First-principles data

HSE06 on r2SCAN geometries predicts that an O atom (bonded to 2 Ga and 1 Zn; 3.19 Å from the defect) at an O vacancy (charge +2; the missing O was bonded to 3 Ga; nearest metals Ga at 1.9 Å, Ga at 1.9 Å, Ga at 2.1 Å, Ga at 3.2 Å and Zn at 3.5 Å) in amorphous Ga-Zn-O with Ga:Zn = 2:1 (remark: such values missed their lab check; a learned potential made the glass; includes a lasting rearrangement of the glass) has a ¹⁷O QCC (C_Q) of 4.45 MHz.

LAK on r2SCAN geometries predicts that an O atom (bonded to 3 Ga; 2.48 Å from the defect) at interstitial H (charge -1; as a hydroxyl; nearest metals Ga at 2.3 Å, Ga at 2.6 Å, Zn at 2.6 Å, Ga at 2.7 Å and In at 2.9 Å) in amorphous multicomponent oxide with In, Ga and Zn cations in a mole ratio of 3:2:1 (remark: such values missed their lab check; a learned potential made the glass; it may ionize in a larger cell; metals trap two of the electrons, and in HSE06 such forms are almost never as stable as charge +1) has a ¹⁷O QCC (C_Q) of 5.20 MHz.

DFT-r2SCAN predicts that an O atom (of a hydroxyl; neighbours Zn at 1.99 Å (which has 4 O), Zn at 2.01 Å (4 O), Zn at 2.04 Å (4 O); H at 1.028 Å; 1.03 Å from the defect) at interstitial H (charge -1; as a hydroxyl; nearest metals Zn at 2.2 Å, Zn at 2.3 Å, Zn at 2.4 Å, Zn at 2.5 Å and Zn at 2.8 Å) in amorphous Ga-Zn-O with Ga:Zn = 1:1 (remark: such values missed their lab check; a learned potential made the glass; metals trap two of the electrons; includes a lasting rearrangement of the glass) has a ¹⁷O QCC (C_Q) of -2.77 MHz and a quadrupole asymmetry parameter η of 0.87.

HSE06 on r2SCAN geometries gives an O atom (bonded to 3 Ga; 2.88 Å from the defect) at interstitial H (charge +1; as a hydroxyl; nearest metals Ga at 2.3 Å, Ga at 2.4 Å, Ga at 2.5 Å, Ga at 2.6 Å and Ga at 3.4 Å) in amorphous Ga-Zn-O with Ga:Zn = 5:1 (remark: such values missed their lab check; a learned potential made the glass; includes a lasting rearrangement of the glass) a ¹⁷O QCC (C_Q) of 6.73 MHz.

HSE06 on r2SCAN geometries gives an O atom (bonded to 1 In, 1 Ga and 1 Zn at 1.85 to 2.01 Å) in amorphous multicomponent oxide with In, Ga and Zn cations in a mole ratio of 1:3:6 (defect-free, melt-quenched sample 7) (remark: such values missed their lab check; a learned potential made the glass) a ¹⁷O QCC (C_Q) of 5.32 MHz.

LAK on r2SCAN geometries predicts that an O atom (neighbours Ga at 2.04 Å (which has 5 O), In at 2.14 Å (5 O), In at 2.26 Å (6 O), In at 2.26 Å (5 O); 2.24 Å from the defect) at an O vacancy (charge +2; the missing O was bonded to 3 In and 1 Ga; nearest metals In at 2.3 Å, In at 2.3 Å, Ga at 2.5 Å, In at 2.9 Å and Ga at 3.6 Å) in amorphous In-Ga-O with In:Ga = 1:2 (remark: such values missed their lab check; a learned potential made the glass; includes a lasting rearrangement of the glass) has a ¹⁷O QCC (C_Q) of 1.62 MHz and a quadrupole asymmetry parameter η of 0.71.

HSE06 on r2SCAN geometries predicts that an O atom (neighbours Ga at 1.84 Å (which has 4 O), Zn at 1.99 Å (4 O), Zn at 2.04 Å (4 O); 1.84 Å from the defect) at an O vacancy with one H 4.0 Å away (charge +1; as H on metal; the missing O was bonded to 1 In and 2 Zn; the metals nearest to the vacant site are Zn at 1.8 Å, In at 2.2 Å, Zn at 2.3 Å, In at 2.8 Å and Ga at 3.1 Å) in InGaZnO4 (amorphous, quench rate = 270 K/ps) (remark: such values missed their lab check; a learned potential made the glass; includes a lasting rearrangement of the glass; the sign means little, as η is near 1) has a ¹⁷O QCC (C_Q) of 2.75 MHz and a quadrupole asymmetry parameter η of 0.92.

DFT-r2SCAN predicts that an O atom (bonded to 1 In and 3 Zn; 3.50 Å from the defect) at an O vacancy holding two H (charge +2; as one H on metal and a hydroxyl; the missing O was bonded to 1 In and 3 Zn; nearest metals Zn at 1.9 Å, Zn at 2.0 Å, In at 2.2 Å, Zn at 2.2 Å and Zn at 2.8 Å) in amorphous In-Zn-O with In:Zn = 1:2 (remark: such values missed their lab check; a learned potential made the glass) has a ¹⁷O QCC (C_Q) of 1.66 MHz and a quadrupole asymmetry parameter η of 0.14.

HSE06 on r2SCAN geometries gives an O atom (bonded to 4 Zn; 3.99 Å from the defect) at an O vacancy (charge 0; the missing O was bonded to 1 In and 3 Zn; nearest metals Zn at 1.7 Å, In at 1.8 Å, Zn at 2.1 Å, Zn at 2.2 Å and Zn at 3.2 Å) in amorphous In-Zn oxide (In:Zn = 1:5) (remark: such values missed their lab check; a learned potential made the glass; includes a lasting rearrangement of the glass) a ¹⁷O QCC (C_Q) of 2.45 MHz.

DFT-r2SCAN gives an O atom (of a hydroxyl; neighbours In at 2.17 Å (which has 6 O), In at 2.21 Å (5 O), In at 2.38 Å (6 O); H at 0.971 Å; 0.97 Å from the defect) at interstitial H (charge +1; as a hydroxyl; nearest metals In at 2.7 Å, In at 2.7 Å, In at 2.7 Å, In at 3.2 Å and In at 3.8 Å) in In2O3 with an amorphous structure (remark: such values missed their lab check; a learned potential made the glass; the structure isn't a minimum in HSE06) a ¹⁷O QCC (C_Q) of -6.22 MHz and a quadrupole asymmetry parameter η of 0.43.

HSE06 on r2SCAN geometries gives an O atom (bonded to 3 Ga; 3.16 Å from the defect) at interstitial H (charge +1; as a hydroxyl; nearest metals Ga at 2.5 Å, Ga at 2.5 Å, Ga at 2.6 Å, Ga at 2.8 Å and Ga at 2.8 Å) in Ga2O3 with an amorphous structure (remark: such values missed their lab check; a learned potential made the glass) a ¹⁷O QCC (C_Q) of 5.15 MHz.

LAK on r2SCAN geometries predicts that an O atom (bonded to 2 Ga and 1 Zn; 3.72 Å from the defect) at interstitial H (charge +1; as a hydroxyl; nearest metals Zn at 2.4 Å, Zn at 2.6 Å, Zn at 2.8 Å, Ga at 2.9 Å and In at 3.0 Å) in amorphous multicomponent oxide with In, Ga and Zn cations in a mole ratio of 1:1:2 (remark: such values missed their lab check; a learned potential made the glass; includes a lasting rearrangement of the glass) has a ¹⁷O QCC (C_Q) of 4.37 MHz.

HSE06 on r2SCAN geometries gives an O atom (bonded to 1 In and 3 Zn; 2.61 Å from the defect) at an O vacancy holding one H (charge -1; as H on metal; the missing O was bonded to 3 In and 1 Zn; nearest metals In at 2.0 Å, In at 2.1 Å, Zn at 2.4 Å, Zn at 3.2 Å and Zn at 3.2 Å) in amorphous multicomponent oxide with In, Ga and Zn cations in a mole ratio of 2:1:3 (remark: such values missed their lab check; a learned potential made the glass; it may ionize in a larger cell; metals trap two of the electrons, and in HSE06 such forms are almost never as stable as charge +1; includes a lasting rearrangement of the glass) a ¹⁷O QCC (C_Q) of 2.58 MHz.

HSE06 on r2SCAN geometries gives an O atom (bonded to 4 In; 3.24 Å from the defect) at an O vacancy holding one H (charge +1; as H on metal; the missing O was bonded to 4 In; nearest metals In at 2.2 Å, In at 2.4 Å, In at 2.6 Å, In at 2.7 Å and Ga at 2.9 Å) in amorphous In-Ga-O with In:Ga = 3:1 (remark: such values missed their lab check; a learned potential made the glass) a ¹⁷O QCC (C_Q) of 1.31 MHz.

LAK on r2SCAN geometries predicts that an O atom (bonded to 2 In and 2 Ga; 3.82 Å from the defect) at interstitial H (charge -1; as a hydroxyl; nearest metals Ga at 2.6 Å, Ga at 2.7 Å, In at 2.7 Å, In at 2.8 Å and In at 3.2 Å) in amorphous In-Ga-Zn oxide (In:Ga:Zn = 3:1:1) (remark: such values missed their lab check; a learned potential made the glass; metals trap two of the electrons, and in HSE06 such forms are almost never as stable as charge +1) has a ¹⁷O QCC (C_Q) of 4.54 MHz.

HSE06 on r2SCAN geometries gives an O atom (bonded to 2 In and 1 Ga; 3.54 Å from the defect) at an O vacancy holding one H (charge -1; as H on metal; the missing O was bonded to 1 In, 1 Ga and 1 Zn; nearest metals Ga at 1.5 Å, In at 1.8 Å, Zn at 2.3 Å, In at 3.4 Å and Ga at 3.6 Å) in amorphous multicomponent oxide with In, Ga and Zn cations in a mole ratio of 1:4:1 (remark: such values missed their lab check; a learned potential made the glass; metals trap two of the electrons, and in HSE06 such forms are almost never as stable as charge +1) a ¹⁷O QCC (C_Q) of 6.48 MHz.

LAK on r2SCAN geometries gives an O atom (bonded to 2 In and 1 Ga; 1.52 Å from the defect) at interstitial H (charge +1; as a hydroxyl; nearest metals Ga at 2.3 Å, Ga at 2.5 Å, In at 2.8 Å, Ga at 2.8 Å and In at 3.3 Å) in amorphous In-Ga-O with In:Ga = 1:5 (remark: such values missed their lab check; a learned potential made the glass; includes a lasting rearrangement of the glass) a ¹⁷O QCC (C_Q) of -3.05 MHz.

HSE06 on r2SCAN geometries predicts that an O atom (bonded to 2 In and 1 Zn; 3.10 Å from the defect) at an O vacancy with one H 2.5 Å away (charge -1; as H on metal; the missing O was bonded to 3 In; the metals nearest to the vacant site are In at 1.9 Å, In at 2.2 Å, In at 2.4 Å, In at 2.5 Å and Ga at 3.6 Å) in amorphous multicomponent oxide with In, Ga and Zn cations in a mole ratio of 5:1:6 (remark: such values missed their lab check; a learned potential made the glass; it may ionize in a larger cell; metals trap two of the electrons, and in HSE06 such forms are almost never as stable as charge +1; includes a lasting rearrangement of the glass) has a ¹⁷O QCC (C_Q) of 5.17 MHz.

HSE06 on r2SCAN geometries predicts that an O atom (bonded to 2 In and 1 Ga; to 3 In and 1 Ga without the defect; 2.10 Å from the defect) at an O vacancy (charge +2; the missing O was bonded to 3 In and 1 Ga; nearest metals Ga at 1.8 Å, In at 2.1 Å, In at 2.1 Å, In at 2.6 Å and Ga at 3.8 Å) in amorphous In-Ga-O with In:Ga = 2:1 (remark: such values missed their lab check; a learned potential made the glass; includes a lasting rearrangement of the glass) has a ¹⁷O QCC (C_Q) of 5.73 MHz.

DFT-r2SCAN predicts that an O atom (bonded to 3 In and 1 Zn at 1.99 to 2.18 Å) in amorphous In-Ga-Zn oxide (In:Ga:Zn = 10:1:1) (defect-free, quenched sample 7) (remark: such values missed their lab check; a learned potential made the glass) has a ¹⁷O QCC (C_Q) of 1.51 MHz and a quadrupole asymmetry parameter η of 0.47.

DFT-r2SCAN gives an O atom (bonded to 1 In, 2 Ga and 1 Zn at 1.92 to 2.29 Å) in amorphous multicomponent oxide with In, Ga and Zn cations in a mole ratio of 2:1:1 (defect-free, melt-quenched sample 8) (remark: such values missed their lab check; a learned potential made the glass) a ¹⁷O QCC (C_Q) of 1.49 MHz and a quadrupole asymmetry parameter η of 0.87.

DFT-r2SCAN gives an O atom (bonded to 2 In, 1 Ga and 1 Zn; 3.89 Å from the defect) at interstitial H (charge -1; as H on metal; nearest metals In at 1.9 Å, In at 2.0 Å, Ga at 3.0 Å, Ga at 3.2 Å and In at 3.4 Å) in amorphous In-Ga-Zn oxide (In:Ga:Zn = 2:3:1) (remark: such values missed their lab check; a learned potential made the glass; the structure isn't a minimum in HSE06; usually not the lowest form at this charge; the sign means little, as η is near 1) a ¹⁷O QCC (C_Q) of 1.57 MHz and a quadrupole asymmetry parameter η of 0.98.

LAK on r2SCAN geometries predicts that an O atom (of a hydroxyl; neighbours Ga at 2.12 Å (which has 5 O), In at 2.19 Å (6 O), In at 2.29 Å (6 O); H at 0.986 Å; 0.99 Å from the defect) at interstitial H (charge +1; as a hydroxyl; nearest metals Ga at 2.7 Å, Ga at 2.7 Å, In at 2.8 Å, In at 2.8 Å and In at 3.0 Å) in amorphous In-Ga-Zn oxide (In:Ga:Zn = 4:1:1) (remark: such values missed their lab check; a learned potential made the glass) has a ¹⁷O QCC (C_Q) of -5.18 MHz and a quadrupole asymmetry parameter η of 0.26.

HSE06 on r2SCAN geometries gives an O atom (bonded to 2 Ga and 1 Zn at 1.84 to 1.95 Å) (the lower in coupling of 2 such) in amorphous Ga-Zn-O with Ga:Zn = 1:2 (defect-free, melt-quenched sample 4) (remark: such values missed their lab check; a learned potential made the glass) a ¹⁷O QCC (C_Q) of 4.04 MHz.

LAK on r2SCAN geometries predicts that an O atom (bonded to 1 In and 3 Ga; 2.64 Å from the defect) at interstitial H (charge +1; as a hydroxyl; nearest metals Ga at 2.3 Å, In at 2.6 Å, Ga at 2.8 Å, Ga at 2.8 Å and Ga at 2.9 Å) in amorphous multicomponent oxide with In, Ga and Zn cations in a mole ratio of 1:2:1 (remark: such values missed their lab check; a learned potential made the glass) has a ¹⁷O QCC (C_Q) of 1.94 MHz.

HSE06 on r2SCAN geometries gives an O atom (bonded to 1 In and 2 Zn; 2.63 Å from the defect) at an O vacancy with one H 2.2 Å away (charge -1; as H on metal; the missing O was bonded to 2 In and 1 Zn; the metals nearest to the vacant site are In at 1.6 Å, In at 1.8 Å, Zn at 2.3 Å, In at 3.2 Å and In at 3.3 Å) in amorphous In-Zn-O with In:Zn = 1:1 (remark: such values missed their lab check; a learned potential made the glass; the structure isn't a minimum in HSE06; it may ionize in a larger cell; metals trap two of the electrons, and in HSE06 such forms are almost never as stable as charge +1) a ¹⁷O QCC (C_Q) of 4.20 MHz.

HSE06 on r2SCAN geometries gives an O atom (bonded to 1 Ga and 3 Zn; 3.13 Å from the defect) at an O vacancy (charge 0; the missing O was bonded to 1 Ga and 2 Zn; nearest metals Ga at 1.5 Å, Zn at 1.5 Å, Zn at 2.2 Å, Zn at 3.2 Å and Zn at 3.6 Å) in amorphous Ga-Zn oxide (Ga:Zn = 1:5) (remark: such values missed their lab check; a learned potential made the glass) a ¹⁷O QCC (C_Q) of 1.62 MHz.